scalar-relativistic PBE0 gives an isolated system of one neutral niobium atom and one neutral platinum atom (lowest electronic state found, head-on collision, by centre-of-mass energy) (remark: not checked against measurements; lacks spin-orbit coupling, which matters here) a minimum internuclear distance at a collision energy of 1 eV of 1.752 Å, a minimum internuclear distance at a collision energy of 3 eV of 1.699 Å, a minimum internuclear distance at a collision energy of 10 eV of 1.579 Å, a minimum internuclear distance at a collision energy of 30 eV of 1.408 Å and a minimum internuclear distance at a collision energy of 100 eV of 1.178 Å.
scalar-relativistic PBE0 gives an isolated system of one neutral cobalt atom and one neutral arsenic atom (lowest electronic state found, head-on collision, by centre-of-mass energy) (remark: not checked against measurements) a minimum internuclear distance at a collision energy of 1000 eV of 0.555 Å and a minimum internuclear distance at a collision energy of 3000 eV of 0.3893 Å.
scalar-relativistic PBE0 predicts that an isolated system of one neutral strontium atom and one neutral hafnium atom (lowest electronic state found, head-on collision, by centre-of-mass energy) (remark: not checked against measurements) has a minimum internuclear distance at a collision energy of 300 eV of 0.935 Å, a minimum internuclear distance at a collision energy of 1000 eV of 0.689 Å and a minimum internuclear distance at a collision energy of 3000 eV of 0.510 Å.
scalar-relativistic r²SCAN predicts that an isolated system of one neutral potassium atom and one neutral rhenium atom (lowest electronic state found, head-on collision, by centre-of-mass energy) (remark: not checked against measurements) has a minimum internuclear distance at a collision energy of 300 eV of 0.843 Å, a minimum internuclear distance at a collision energy of 1000 eV of 0.609 Å and a minimum internuclear distance at a collision energy of 3000 eV of 0.4318 Å.
scalar-relativistic r²SCAN gives an isolated system of one neutral antimony atom and one neutral hafnium atom (lowest electronic state found, head-on collision, by centre-of-mass energy) (remark: not checked against measurements; lacks spin-orbit coupling, which matters here) a minimum internuclear distance at a collision energy of 1 eV of 2.035 Å, a minimum internuclear distance at a collision energy of 3 eV of 1.952 Å, a minimum internuclear distance at a collision energy of 10 eV of 1.779 Å, a minimum internuclear distance at a collision energy of 30 eV of 1.539 Å and a minimum internuclear distance at a collision energy of 100 eV of 1.246 Å.
scalar-relativistic ωB97M-V gives an isolated pair of neutral Fe and Rh atoms (lowest electronic state found, head-on collision, by centre-of-mass energy) (remark: not checked against measurements) a minimum internuclear distance at a collision energy of 1000 eV of 0.601 Å and a minimum internuclear distance at a collision energy of 3000 eV of 0.4239 Å.
scalar-relativistic CCSD(T) predicts that an isolated pair of neutral P and Au atoms (lowest electronic state found, head-on collision, by centre-of-mass energy) (remark: not checked against measurements) has a minimum internuclear distance at a collision energy of 1000 eV of 0.588 Å.
scalar-relativistic Hartree-Fock predicts that an isolated system of one neutral rhenium atom and one neutral mercury atom (lowest electronic state found, head-on collision, by centre-of-mass energy) (remark: not checked against measurements) has a minimum internuclear distance at a collision energy of 300 eV of 1.025 Å, a minimum internuclear distance at a collision energy of 1000 eV of 0.782 Å and a minimum internuclear distance at a collision energy of 3000 eV of 0.590 Å.
scalar-relativistic CCSD(T) gives an isolated system of one neutral iridium atom and one neutral bismuth atom (lowest electronic state found, head-on collision, by centre-of-mass energy) (remark: not checked against measurements) a minimum internuclear distance at a collision energy of 300 eV of 1.059 Å.
scalar-relativistic LDA gives an isolated system of one neutral calcium atom and one neutral zirconium atom (lowest electronic state found, head-on collision, by centre-of-mass energy) (remark: not checked against measurements) a minimum internuclear distance at a collision energy of 1 eV of 1.923 Å, a minimum internuclear distance at a collision energy of 3 eV of 1.796 Å, a minimum internuclear distance at a collision energy of 10 eV of 1.582 Å, a minimum internuclear distance at a collision energy of 30 eV of 1.340 Å, a minimum internuclear distance at a collision energy of 100 eV of 1.056 Å and a minimum internuclear distance at a collision energy of 300 eV of 0.810 Å.
scalar-relativistic PBE0 gives an isolated system of one neutral phosphorus atom and one neutral sulfur atom (lowest electronic state found, head-on collision, by centre-of-mass energy) (remark: not checked against measurements) a minimum internuclear distance at a collision energy of 1000 eV of 0.4231 Å and a minimum internuclear distance at a collision energy of 3000 eV of 0.2572 Å.
scalar-relativistic LDA gives an isolated system of one neutral vanadium atom and one neutral yttrium atom (lowest electronic state found, head-on collision, by centre-of-mass energy) (remark: not checked against measurements) a minimum internuclear distance at a collision energy of 1000 eV of 0.572 Å and a minimum internuclear distance at a collision energy of 3000 eV of 0.3944 Å.
scalar-relativistic PBE0 gives an isolated system of one neutral sulfur atom and one neutral lanthanum atom (lowest electronic state found, head-on collision, by centre-of-mass energy) (remark: not checked against measurements) a minimum internuclear distance at a collision energy of 1 eV of 1.772 Å, a minimum internuclear distance at a collision energy of 3 eV of 1.720 Å, a minimum internuclear distance at a collision energy of 10 eV of 1.594 Å, a minimum internuclear distance at a collision energy of 30 eV of 1.398 Å, a minimum internuclear distance at a collision energy of 100 eV of 1.120 Å and a minimum internuclear distance at a collision energy of 300 eV of 0.838 Å.
scalar-relativistic r²SCAN predicts that an isolated pair of neutral Ga and Ta atoms (lowest electronic state found, head-on collision, by centre-of-mass energy) (remark: not checked against measurements) has a minimum internuclear distance at a collision energy of 300 eV of 0.878 Å, a minimum internuclear distance at a collision energy of 1000 eV of 0.658 Å and a minimum internuclear distance at a collision energy of 3000 eV of 0.4829 Å.
scalar-relativistic PBE0 predicts that an isolated system of one neutral helium atom and one neutral calcium atom (lowest electronic state found, head-on collision, by centre-of-mass energy) (remark: not checked against measurements) has a minimum internuclear distance at a collision energy of 1000 eV of 0.2021 Å and a minimum internuclear distance at a collision energy of 3000 eV of 0.1026 Å.
scalar-relativistic LDA predicts that an isolated system of one neutral sulfur atom and one neutral cobalt atom (lowest electronic state found, head-on collision, by centre-of-mass energy) (remark: not checked against measurements) has a minimum internuclear distance at a collision energy of 1 eV of 1.444 Å, a minimum internuclear distance at a collision energy of 3 eV of 1.393 Å, a minimum internuclear distance at a collision energy of 10 eV of 1.274 Å, a minimum internuclear distance at a collision energy of 30 eV of 1.097 Å, a minimum internuclear distance at a collision energy of 100 eV of 0.871 Å and a minimum internuclear distance at a collision energy of 300 eV of 0.681 Å.
scalar-relativistic r²SCAN gives an isolated pair of neutral Li and Ba atoms (lowest electronic state found, head-on collision, by centre-of-mass energy) (remark: not checked against measurements) a minimum internuclear distance at a collision energy of 1000 eV of 0.3452 Å and a minimum internuclear distance at a collision energy of 3000 eV of 0.2105 Å.
scalar-relativistic LDA predicts that an isolated system of one neutral hydrogen atom and one neutral palladium atom (lowest electronic state found, head-on collision, by centre-of-mass energy) (remark: not checked against measurements) has a minimum internuclear distance at a collision energy of 1 eV of 1.058 Å, a minimum internuclear distance at a collision energy of 3 eV of 0.995 Å, a minimum internuclear distance at a collision energy of 10 eV of 0.864 Å, a minimum internuclear distance at a collision energy of 30 eV of 0.699 Å, a minimum internuclear distance at a collision energy of 100 eV of 0.507 Å and a minimum internuclear distance at a collision energy of 300 eV of 0.3444 Å.
scalar-relativistic CCSD(T) gives an isolated system of one neutral chlorine atom and one neutral iodine atom (lowest electronic state found, head-on collision, by centre-of-mass energy) (remark: not checked against measurements) a minimum internuclear distance at a collision energy of 1000 eV of 0.593 Å.
scalar-relativistic CCSD(T) gives an isolated system of one neutral gallium atom and one neutral platinum atom (lowest electronic state found, head-on collision, by centre-of-mass energy) (remark: not checked against measurements; lacks spin-orbit coupling, which matters here) a minimum internuclear distance at a collision energy of 1 eV of 1.747 Å, a minimum internuclear distance at a collision energy of 3 eV of 1.688 Å, a minimum internuclear distance at a collision energy of 10 eV of 1.557 Å, a minimum internuclear distance at a collision energy of 30 eV of 1.374 Å and a minimum internuclear distance at a collision energy of 100 eV of 1.133 Å.
scalar-relativistic LDA predicts that an isolated system of one neutral palladium atom and one neutral cadmium atom (lowest electronic state found, head-on collision, by centre-of-mass energy) (remark: not checked against measurements) has a minimum internuclear distance at a collision energy of 1000 eV of 0.703 Å and a minimum internuclear distance at a collision energy of 3000 eV of 0.508 Å.
scalar-relativistic MP2 predicts that an isolated system of one neutral hydrogen atom and one neutral aluminum atom (lowest electronic state found, head-on collision, by centre-of-mass energy) (remark: not checked against measurements) has a minimum internuclear distance at a collision energy of 1000 eV of 0.1048 Å.
scalar-relativistic ωB97M-V predicts that an isolated system of one neutral vanadium atom and one neutral gallium atom (lowest electronic state found, head-on collision, by centre-of-mass energy) (remark: not checked against measurements) has a minimum internuclear distance at a collision energy of 1 eV of 1.915 Å, a minimum internuclear distance at a collision energy of 3 eV of 1.772 Å, a minimum internuclear distance at a collision energy of 10 eV of 1.524 Å, a minimum internuclear distance at a collision energy of 30 eV of 1.262 Å, a minimum internuclear distance at a collision energy of 100 eV of 0.990 Å and a minimum internuclear distance at a collision energy of 300 eV of 0.746 Å.
scalar-relativistic LDA predicts that an isolated system of one neutral technetium atom and one neutral barium atom (lowest electronic state found, head-on collision, by centre-of-mass energy) (remark: not checked against measurements) has a minimum internuclear distance at a collision energy of 1 eV of 1.836 Å, a minimum internuclear distance at a collision energy of 3 eV of 1.771 Å, a minimum internuclear distance at a collision energy of 10 eV of 1.640 Å, a minimum internuclear distance at a collision energy of 30 eV of 1.458 Å, a minimum internuclear distance at a collision energy of 100 eV of 1.210 Å and a minimum internuclear distance at a collision energy of 300 eV of 0.969 Å.